substitutional Mg atom in the top layer of Rh(100); rev-vdW-DF2 (remark: this method missed its lab check on pure metals); substitution energy (Mg taken from solid Mg, Rh returned to solid Rh) -1.61 eV; segregation energy (from the like site 3.7 Å deep, negative if this site is favored) -0.98 eV
Ti in place of one Ta atom 4.6 Å below the Ta(110) surface; RPBE on rescaled rev-vdW-DF2 geometries (remark: the same calculation in rev-vdW-DF2 missed its lab check on pure metals); substitution energy (Ti taken from solid Ti, Ta returned to solid Ta) 0.16 eV
In in place of one Mo atom 1.4 Å below the Mo(100) surface; r²SCAN+rVV10 on rescaled rev-vdW-DF2 geometries (remark: the same calculation in rev-vdW-DF2 missed its lab check on pure metals); substitution energy (In taken from gaseous InH3 minus 3/2 H2, Mo returned to solid Mo) -1.48 eV; segregation energy (from the like site 4.6 Å deep, negative if this site is favored) -0.69 eV
substitutional Ta at the Al site 2.5 Å below the Al/Sc-terminated Al3Sc(111) surface; BEEF-vdW on rescaled rev-vdW-DF2 geometries (remark: the same calculation in rev-vdW-DF2 missed its lab check on pure metals); substitution energy (Ta taken from solid Ta, Al returned to solid Al) 1.24 eV; segregation energy (from the like site 4.9 Å deep, negative if this site is favored) -0.14 eV
substitutional Ti on one Al site 2.3 Å below the Al-terminated θ-CuAl2(001) surface; rev-vdW-DF2 (remark: this method missed its lab check on pure metals); substitution energy (Ti taken from solid Ti, Al returned to solid Al) -0.16 eV; segregation energy (from the like site 4.7 Å deep, negative if this site is favored) 0.14 eV
substitutional Sn at the Co site 4.3 Å below the Co/Si-terminated CoSi(100) surface; rev-vdW-DF2 (remark: this method missed its lab check on pure metals; the clean slab may be magnetic); substitution energy (Sn taken from solid α-Sn, Co returned to ferromagnetic solid Co) 4.74 eV
one W atom filling a single Ta vacancy 3.3 Å beneath the Si-terminated (10-12) facet of TaSi2; r²SCAN+rVV10 on rescaled rev-vdW-DF2 geometries (remark: the same calculation in rev-vdW-DF2 missed its lab check on pure metals); substitution energy (W taken from solid W, Ta returned to solid Ta) 0.62 eV; segregation energy (from the like site 4.2 Å deep, negative if this site is favored) -0.03 eV
As-doped Cu(100) (one substitutional dopant, site 1.8 Å below the surface); RPBE on rescaled rev-vdW-DF2 geometries (remark: the same calculation in rev-vdW-DF2 missed its lab check on pure metals); substitution energy (As taken from gaseous AsH3 minus 3/2 H2, Cu returned to solid Cu) 0.03 eV; segregation energy (from the like site 5.4 Å deep, negative if this site is favored) 0.20 eV
Mg in place of one Si atom 2.6 Å below the Si-terminated MnP-type RhSi(011) surface, axes b < a < c; rev-vdW-DF2 (remark: this method missed its lab check on pure metals); substitution energy (Mg taken from solid Mg, Si returned to solid Si) 1.21 eV; segregation energy (from the like site 4.2 Å deep, negative if this site is favored) -0.28 eV
one B atom filling a single Si vacancy 0.4 Å beneath the Sc-terminated (010) facet of ScSi, axes c < a < b; BEEF-vdW on rescaled rev-vdW-DF2 geometries (remark: the same calculation in rev-vdW-DF2 missed its lab check on pure metals; run without spin, though it may be magnetic); substitution energy (B taken from gaseous BH3 minus 3/2 H2, Si returned to solid Si) 0.00 eV
F-doped Ru(10-10) (one substitutional dopant, site 4.6 Å below the surface); BEEF-vdW on rescaled rev-vdW-DF2 geometries (remark: the same calculation in rev-vdW-DF2 missed its lab check on pure metals); substitution energy (F taken from gaseous HF minus ½ H2, Ru returned to solid Ru) 4.32 eV
Si-doped Ti(0001) (one substitutional dopant, site 4.5 Å below the surface); RPBE on rescaled rev-vdW-DF2 geometries (remark: the same calculation in rev-vdW-DF2 missed its lab check on pure metals; magnetic, but relaxed without spin); substitution energy (Si taken from solid Si, Ti returned to solid Ti) -1.54 eV
substitutional W at the Al site 2.1 Å below the Al/Co-terminated CoAl(110) surface; BEEF-vdW on rescaled rev-vdW-DF2 geometries (remark: the same calculation in rev-vdW-DF2 missed its lab check on pure metals); substitution energy (W taken from solid W, Al returned to solid Al) 1.10 eV; segregation energy (from the like site 4.1 Å deep, negative if this site is favored) -0.54 eV
substitutional Mo at the Ni site 1.7 Å below the Ni/Si-terminated NiSi(111) surface, axes chosen so that b < a < c; rev-vdW-DF2 (remark: this method missed its lab check on pure metals); substitution energy (Mo taken from solid Mo, Ni returned to ferromagnetic solid Ni) 1.37 eV; segregation energy (from the like site 4.0 Å deep, negative if this site is favored) -0.04 eV
Ru_Si defect 2.3 Å beneath the Mo/Si-terminated tetragonal MoSi2(110) surface; rev-vdW-DF2 (remark: this method missed its lab check on pure metals); substitution energy (Ru taken from solid Ru, Si returned to solid Si) 2.33 eV; segregation energy (from the like site 4.5 Å deep, negative if this site is favored) -0.79 eV
Si in place of one Pt atom 1.0 Å below the Si-terminated PtSi(011) surface, axes b < a < c, Si relaxes off the site; RPBE on rescaled rev-vdW-DF2 geometries (remark: the same calculation in rev-vdW-DF2 missed its lab check on pure metals); substitution energy (Si taken from solid Si, Pt returned to solid Pt) 2.22 eV; segregation energy (from the like site 4.0 Å deep, negative if this site is favored) -0.50 eV
Mg_Ni substitutional defect 4.4 Å beneath the Ni-terminated (100) surface of δ-Ni2Si, axes chosen so that b < a < c; rev-vdW-DF2 (remark: this method missed its lab check on pure metals; the clean slab may be magnetic); substitution energy (Mg taken from solid Mg, Ni returned to ferromagnetic solid Ni) 0.95 eV
amorphous Ta40W35Si25 with one Ta atom replaced by Al, averaged over sites; RPBE on r²SCAN geometries (remark: not checked against measurements; a learned potential made the glass; only 2 sites gave a value); substitution energy (against bulk Al and bulk Ta) 0.42 eV
I-doped Al(111) (one substitutional dopant, site 4.7 Å below the surface); RPBE on rescaled rev-vdW-DF2 geometries (remark: the same calculation in rev-vdW-DF2 missed its lab check on pure metals); substitution energy (I taken from gaseous HI minus ½ H2, Al returned to solid Al) 2.91 eV
substitutional Cl at the Co site 1.9 Å below the Co/Si-terminated CoSi2(110) surface; r²SCAN+rVV10 on rescaled rev-vdW-DF2 geometries (remark: the same calculation in rev-vdW-DF2 missed its lab check on pure metals; metastable, as the impurity lies over 1 eV lower away from the site); substitution energy (Cl taken from gaseous HCl minus ½ H2, Co returned to ferromagnetic solid Co) 3.77 eV; segregation energy (from the like site 3.8 Å deep, negative if this site is favored) -0.13 eV
Pt substituting for one Ru atom at a depth of 4.2 Å in Al/Ru-terminated RuAl(110); r²SCAN+rVV10 on rescaled rev-vdW-DF2 geometries (remark: the same calculation in rev-vdW-DF2 missed its lab check on pure metals; the slab may have a lower magnetic state); substitution energy (Pt taken from solid Pt, Ru returned to solid Ru) -1.46 eV
amorphous Ir45Ta55 with one Ta atom replaced by Rh, averaged over sites; DFT-r2SCAN (remark: not checked against measurements; a learned potential made the glass; only 2 sites gave a value); substitution energy (against bulk Rh and bulk Ta) -0.39 eV
C in place of one Ru atom 2.2 Å below the Ru/Si-terminated CsCl-type RuSi(110) surface, C relaxes off the site; rev-vdW-DF2 (remark: this method missed its lab check on pure metals; metastable, as the impurity lies lower away from the site); substitution energy (C taken from gaseous CH4 minus 2 H2, Ru returned to solid Ru) 4.74 eV; segregation energy (from the like site 4.2 Å deep, negative if this site is favored) -0.17 eV
one F atom filling a single Ti vacancy 1.3 Å beneath the Al-terminated (110) facet of Al3Ti, relaxed F position: off-site; r²SCAN+rVV10 on rescaled rev-vdW-DF2 geometries (remark: the same calculation in rev-vdW-DF2 missed its lab check on pure metals; metastable, as the impurity lies lower away from the site); substitution energy (F taken from gaseous HF minus ½ H2, Ti returned to solid Ti) 1.18 eV; segregation energy (from the like site 4.0 Å deep, negative if this site is favored) -0.68 eV